compound; space group; system; method; remark; result
HZO; Pc, monoclinic; defect pair of a W dopant on a Hf site and a F dopant on an O site, polar orthorhombic phase, Hf and Zr in alternate (001) planes, charge +1, spin 1, on the O site with 2 Hf and 1 Zr at a mean 2.11 Å, about C1 symmetry, nucleus: O with 1 W at 2.06 Å, 1 Hf at 2.15 Å and 2 Zr at 2.18 to 2.29 Å, 2.06 Å from the atom with the most spin; HSE06; -; "isotropic ¹⁷O hyperfine coupling a 0.76 MHz; axial ¹⁷O hyperfine coupling b (A∥ = a + 2b) -2.65 MHz; quadrupole coupling eQVzz/h of ¹⁷O -1.69 MHz; field-gradient asymmetry η 0.89; net spin on the atom (in its Voronoi cell) 0.057 electrons; net p spin on the atom (in its PAW sphere) 0.015 electrons"
alpha-alumina; -; defect pair of an Y dopant on an Al site and a Mg dopant on an Al site, charge +1, spin 1, about C1 symmetry, nucleus: O with 3 Al at 1.89 to 1.95 Å, 1 O at 2.16 Å and 1 Mg at 2.41 Å, 2.76 Å from the atom with the most spin; DD-PBE0 on HSE06 geometries; -; "isotropic ¹⁷O hyperfine coupling a -33.1 MHz; axial ¹⁷O hyperfine coupling b (A∥ = a + 2b) -51.4 MHz; quadrupole coupling eQVzz/h of ¹⁷O -10.2 MHz; net spin on the atom (in its Voronoi cell) 0.639 electrons"
alpha-quartz germanium dioxide; -; defect pair of a N dopant on an O site and an Al dopant on a Ge site, charge +1, spin 1/2, about C1 symmetry, nucleus: O with 2 Ge at 1.72 to 1.75 Å, 3.0 Å from the atom with the most spin; PBEsol on HSE06 geometries; -; "isotropic ¹⁷O hyperfine coupling a -3.92 MHz; axial ¹⁷O hyperfine coupling b (A∥ = a + 2b) -3.12 MHz; quadrupole coupling eQVzz/h of ¹⁷O -7.87 MHz; net spin on the atom (in its Voronoi cell) 0.018 electrons"
β-gallium oxide; -; defect pair of a Ge dopant on a Ga site and a C dopant on an O site, charge 0, spin 1/2, on the Ga site with 4 O at a mean 1.84 Å and the O site with 3 Ga at a mean 1.87 Å, about C1 symmetry, nucleus: O with 3 Ga at 1.85 to 1.94 Å, 2.96 Å from the atom with the most spin; PBEsol on HSE06 geometries; -; "isotropic ¹⁷O hyperfine coupling a -9.80 MHz; axial ¹⁷O hyperfine coupling b (A∥ = a + 2b) -5.53 MHz; quadrupole coupling eQVzz/h of ¹⁷O 6.44 MHz; net spin on the atom (in its Voronoi cell) 0.038 electrons"
cubic yttrium oxide; Ia-3, cubic; defect pair of a Zr dopant on an Y site and a Zr dopant on an Y site, charge -1, spin 1/2, on the Y site with 6 O at a mean 2.28 Å and the Y site with 6 O at a mean 2.28 Å, about C1 symmetry, nucleus: O with 1 Zr at 2.17 Å and 3 Y at 2.26 to 2.31 Å, 2.17 Å from the atom with the most spin; PBEsol on HSE06 geometries; -; "isotropic ¹⁷O hyperfine coupling a -5.39 MHz; axial ¹⁷O hyperfine coupling b (A∥ = a + 2b) -3.11 MHz; quadrupole coupling eQVzz/h of ¹⁷O -0.92 MHz; net spin on the atom (in its Voronoi cell) 0.053 electrons"
monoclinic ZrO2; P21/c; Ga on Zr's site next to Hf on Zr's site, charge 0, spin 1/2, about C1 symmetry, nucleus: O with 1 Ga at 1.91 Å and 2 Zr at 2.03 to 2.15 Å, 2.74 Å from the atom with the most spin; DD-PBE0 on HSE06 geometries; a lower, rearranged state exists; "isotropic ¹⁷O hyperfine coupling a -3.45 MHz; axial ¹⁷O hyperfine coupling b (A∥ = a + 2b) -3.94 MHz; quadrupole coupling eQVzz/h of ¹⁷O -2.30 MHz; net spin on the atom (in its Voronoi cell) 0.020 electrons"
monoclinic HfO2; P21/c; Rh on Hf's site, charge +1, spin 1, about C1 symmetry, nucleus: O with 1 Rh at 2.14 Å and 3 Hf at 2.17 to 2.37 Å, 2.14 Å from the atom with the most spin; PBEsol on HSE06 geometries; -; "isotropic ¹⁷O hyperfine coupling a -1.70 MHz; axial ¹⁷O hyperfine coupling b (A∥ = a + 2b) -3.50 MHz; quadrupole coupling eQVzz/h of ¹⁷O -4.14 MHz; net spin on the atom (in its Voronoi cell) 0.038 electrons"
hexagonal lanthanum oxide; -; defect pair of a Zr dopant on a La site and a N dopant on an O site, charge +3, spin 1/2, on the O site with 4 La at a mean 2.39 Å, about C1 symmetry, nucleus: O with 1 Zr at 2.14 Å and 4 La at 2.70 to 2.94 Å, 2.73 Å from the atom with the most spin; HSE06; -; "isotropic ¹⁷O hyperfine coupling a -7.16 MHz; axial ¹⁷O hyperfine coupling b (A∥ = a + 2b) -4.04 MHz; quadrupole coupling eQVzz/h of ¹⁷O 1.22 MHz; field-gradient asymmetry η 0.70; net spin on the atom (in its Voronoi cell) 0.022 electrons; net s spin on the atom (in its PAW sphere) 0.001 electrons"
rutile titanium dioxide; P4_2/mnm, tetragonal; Os dopant on a Ti site, charge -1, spin 1/2, about C2h symmetry, nucleus: O with 2 Ti at 1.87 to 1.93 Å and 1 Os at 2.06 Å, 2.06 Å from the atom with the most spin, mean of 2 alike; HSE06; -; "isotropic ¹⁷O hyperfine coupling a -0.33 MHz; axial ¹⁷O hyperfine coupling b (A∥ = a + 2b) 0.58 MHz; quadrupole coupling eQVzz/h of ¹⁷O -3.74 MHz; field-gradient asymmetry η 0.62; net spin on the atom (in its Voronoi cell) 0.004 electrons; net p spin on the atom (in its PAW sphere) 0.001 electrons"
zinc oxide; -; defect pair of a Li dopant on a Zn site and an Ag dopant on a Zn site, charge -1, spin 1/2, about Cs symmetry, nucleus: O with 3 Zn at 1.94 to 1.95 Å and 1 Ag at 2.31 Å, 2.31 Å from the atom with the most spin, mean of 2 alike; r2SCAN on HSE06 geometries; in a test radical the isotropic part was over 25% off the all-electron value; "isotropic ¹⁷O hyperfine coupling a -24.3 MHz; axial ¹⁷O hyperfine coupling b (A∥ = a + 2b) -14.3 MHz"
quartz (silica); P3_221, trigonal; defect pair of a Hf dopant on a Si site and an As dopant on a Si site, charge 0, spin 1/2, about C1 symmetry, nucleus: O with 1 Si at 1.63 Å, 1 As at 1.86 Å and 1 Hf at 2.84 Å, 1.86 Å from the atom with the most spin; DD-PBE0 on HSE06 geometries; this charge is never the stable one; "isotropic ¹⁷O hyperfine coupling a -137 MHz; axial ¹⁷O hyperfine coupling b (A∥ = a + 2b) -39.5 MHz; quadrupole coupling eQVzz/h of ¹⁷O -5.96 MHz; net spin on the atom (in its Voronoi cell) 0.228 electrons"
zirconium silicate; I4_1/amd, tetragonal; defect pair of a N dopant on an O site and a N dopant on an O site, charge +1, spin 1/2, about C1 symmetry, nucleus: O with 1 Si at 1.61 Å and 2 Zr at 2.15 to 2.31 Å, 2.83 Å from the atom with the most spin; r2SCAN on HSE06 geometries; "a lower, rearranged state exists; in a test radical the isotropic part was over 25% off the all-electron value"; "isotropic ¹⁷O hyperfine coupling a -4.47 MHz; axial ¹⁷O hyperfine coupling b (A∥ = a + 2b) -3.30 MHz"
magnesium oxide; -; defect pair of a Sc dopant on a Mg site and a Sc dopant on a Mg site, charge +1, spin 1/2, about D2h symmetry, nucleus: O with 6 Mg at 2.06 to 2.11 Å, 4.73 Å from the atom with the most spin, mean of 4 alike; r2SCAN on HSE06 geometries; in a test radical the isotropic part was over 25% off the all-electron value; "isotropic ¹⁷O hyperfine coupling a -0.66 MHz; axial ¹⁷O hyperfine coupling b (A∥ = a + 2b) -0.10 MHz"
HfSiO4; I41/amd; Al on Si's site next to Al on Si's site, charge -1, spin 1/2, about Cs symmetry, nucleus: O with 1 Si at 1.63 Å and 2 Hf at 2.11 to 2.30 Å, 2.79 Å from the atom with the most spin, mean of 2 alike; DD-PBE0 on HSE06 geometries; this charge is never the stable one; "isotropic ¹⁷O hyperfine coupling a -4.89 MHz; axial ¹⁷O hyperfine coupling b (A∥ = a + 2b) -5.03 MHz; quadrupole coupling eQVzz/h of ¹⁷O 2.91 MHz; net spin on the atom (in its Voronoi cell) 0.026 electrons"
sinoite (disilicon dinitride oxide); -; defect pair of a P dopant on a Si site and a C dopant on a N site, charge -1, spin 1/2, about C1 symmetry, nucleus: O with 2 Si at 1.60 to 1.62 Å, 3.87 Å from the atom with the most spin; r2SCAN on HSE06 geometries; "this charge is never the stable one; in a test radical the isotropic part was over 25% off the all-electron value"; "isotropic ¹⁷O hyperfine coupling a -8.17 MHz; axial ¹⁷O hyperfine coupling b (A∥ = a + 2b) -0.68 MHz"
IGZO; P2/m, monoclinic; defect pair of an interstitial F atom and a Li dopant on a Zn site, Ga and Zn ordered in rows, charge -1, spin 1/2, about C1 symmetry, nucleus: O with 2 Ga at 1.82 to 2.14 Å and 1 Zn at 2.12 Å, with the most spin; r2SCAN on HSE06 geometries; in a test radical the isotropic part was over 25% off the all-electron value; "isotropic ¹⁷O hyperfine coupling a -81.0 MHz; axial ¹⁷O hyperfine coupling b (A∥ = a + 2b) -102 MHz"